monoclinic BaPd8O16 [Pc] | r2SCAN | formation energy -0.73 eV/atom